Calculated properties

Compound	Symmetry	Case	Method	Remark	Result
*Ti(CH3)Cl2 → *Ti(CH3)Cl + *Cl on Al3Ti(110) (Al-terminated)	-	-	harmonic transition-state theory on optB88-vdW//rev-vdW-DF2	the same calculation in rev-vdW-DF2 missed its lab check on barriers; no saddle was found on the path	log10 of the forward rate constant in s⁻¹ at 200 °C 9.7; log10 of the forward rate constant in s⁻¹ at 300 °C 10.5; log10 of the forward rate constant in s⁻¹ at 400 °C 11.0; log10(k_rev/s⁻¹) at 300 °C, per site at unit coverages 13.1
an isolated pair of neutral Se and Sr atoms	-	lowest electronic state found, spin-unrestricted	scalar-relativistic r2SCAN	-	⟨S²⟩ at 1.3 Å 2.00; ⟨S²⟩ at 1.4 Å 0.05; ⟨S²⟩ at 1.5 Å 2.00; ⟨S²⟩ at 1.6 Å 2.00; ⟨S²⟩ at 1.8 Å 0.00; ⟨S²⟩ at 2 Å 0.00
Lu-rich antiphase boundary on (1 0 0) with displacement vector 1/2[1 -1 0] in L12 Al3Lu	-	-	r2SCAN + Landauer transport	this method missed its lab check on pure metals' clean boundaries	area-normalized resistance 2.62 fΩ m²; ⟨R⟩, average electron reflection probability 60.1 %; conductance per area from the Landauer formula 0.2292 ×10¹⁵ S/m²
aqueous [Fe(NH3)5(H2O)]³⁺	-	octahedral, doublet	B3LYP-D4/C-PCM with no outer waters	-	highest harmonic vibrational frequency 3799 1/cm
nitrogen at the coincidence-lattice interface between the (111) face of Rh and the (001) face of TiN	-	one solute per 1.00 nm² of interface, lattice-matched at 16:11 surface cells with a 4.3° twist, mismatch strain of 2.4% and -0.8% taken up by TiN	PBEsol	the same calculation in r2SCAN missed its lab check; an idealized interface, with no sites tried inside the TiN	free-surface minus interface segregation energy per solute atom (Rice-Wang, negative = embrittling), with the solute on the Rh fracture surface -1.38 eV
bond scission of adsorbed Ru(C2H5)F4 that gives Ru(C2H4)F4* and H* on ruthenium (0001)	-	-	r2SCAN+rVV10//rev-vdW-DF2	the same calculation in rev-vdW-DF2 missed its lab check	transition-state energy relative to the adsorbed reactant 0.73 eV
O vacancy with added S near the amorphous Al2O3/amorphous In3GaZn2O8 interface	-	at a depth of 0.4 Å in amorphous In3GaZn2O8 from interface 1	r²SCAN	one site in one model; shallow levels aren't counted; the passivant doesn't stay bonded at the defect; includes a wider rearrangement of the stack	lowest-formation-energy charge state with the Fermi level at the valence band edge of amorphous In3GaZn2O8 4 e; stable defect charge for the Fermi level at the bottom of the conduction band of amorphous In3GaZn2O8 0.00 e
elemental silicon	Fd-3m	ordered alloy with Bi substituting for 1 of 16 Si atoms, electrically neutral F-43m cell of Si15Bi, shear loading along [11-2] on (111), fully relaxed apart from the imposed shear	r²SCAN	not checked against measurements; another distortion may set in much earlier; earlier instabilities weren't tested	τ_ideal (true shear stress, first peak) 7.75 GPa; engineering shear strain at peak shear stress 44 %; solute-induced relative change in the ideal shear strength (ISS) of the host -18.0 %
CoCl2* + H* -> CoCl* + HCl* on Al/Co-terminated CoAl (110)	-	-	optB88-vdW//rev-vdW-DF2	this method puts whole depositions too far uphill; the program warned about an electronic state	reaction energy at infinite separation of the adsorbed species 1.40 eV
amorphous Al2O3 between Ru(0001) electrodes	-	O atom (bonded to 1 Al at 1.72 Å and 1 Ru at 1.95 Å with an angle of 116°; 1.9 Å into the amorphous Al2O3 from the electrode's outer plane) in a stack	r²SCAN	one small model of the interface; the stack has a lower, rebuilt form	Bader partial charge q of oxygen (ground state) -1.34 e; on-site electron population difference, core-hole state minus ground state, in bands within ~1 eV of EF -0.03
vapor-phase SiCl2 insertion into a bond of SiH3N(CH3)2 producing CH3N(CH3)SiH2SiHCl2	-	-	PBE0-D3(BJ)//ωB97X-D3(BJ)	the same calculation in ωB97M-V missed its lab check on activation energies	enthalpy of the singlet transition state relative to the separated reactants at 298 K 6.7 kJ mol⁻¹
reaction between H2O and Zn(OH)(OGa(OH)2(H2O))(H2O)2 in water yielding Ga(OH)3(H2O) and Zn(OH)2(H2O)2	-	un-ionized molecules at 1 M in pure water, without explicit solvation	DLPNO-CCSD(T)/CBS//B3LYP-D4 plus ωB97M-V/SMD solvation	checked against only a few measurements	reaction free energy at 25 °C 59.6 kJ mol⁻¹
Mo(CH2CHCHCH2)3 (g) + 3 CH3CH2OH (g) = Mo (s) + 3 CH3CHO (g) + 6 C2H4 (g)	-	-	rev-vdW-DF2	this method missed its lab check, putting depositions too far uphill	E_elec(products) − E_elec(reactants) 2.85 eV; reaction free energy at 200 °C with each gas at 1 bar -1.89 eV; reaction free energy at 300 °C with each gas at 1 bar -2.77 eV; reaction free energy at 400 °C with each gas at 1 bar -3.63 eV
aminated monoclinic HfO2(001), with 3.8 bridging NH2 and 3.8 bridging OH per nm²	-	etch step HCl(g) → Cl (on 1 Hf) + H (on 1 O) (HCl splitting its H-Cl bond, starting over Hf and O), 1.06 nm² cell	ωB97M-V//r2SCAN+rVV10	not checked against measurements; the surface is metastable, as it has a lower form	reaction energy referenced to the separated reactants -1.50 eV
pristine rhodium (111) substrate	-	N atom (bonded to 2 H and C, and to Rh of the surface) of intact adsorbed aniline, areal coverage of 1.01 per square nanometer	r2SCAN ΔSCF on r2SCAN+rVV10 geometries	its lab check passed, but had no case like this	EB(N 1s) (EF = 0, calibrated to one experimental line) 400.29 eV
(111) superlattice composed of the perovskites SrTiO3 and BaTiO3	-	alternating slabs of 1 and 1 cation planes, no applied stress, R3m, pseudocubic basis (a ≤ b ≤ c), constant-strain value for one domain at 0 K	LDA	the same calculation in r2SCAN+rVV10 missed its lab check; functionals disagree over twofold along one direction; the cell is polar, so this may be a frozen ferroelectric's response; omits the quantum motion that keeps real SrTiO3 non-polar	smallest eigenvalue of the static dielectric tensor 141; middle principal value of the diagonalised static permittivity tensor 308; highest principal value of the static permittivity tensor 308